Ba₂PbSnO₆ (space group P4/mmm)
functional: AM05
volume: 14.9 Å³ per atom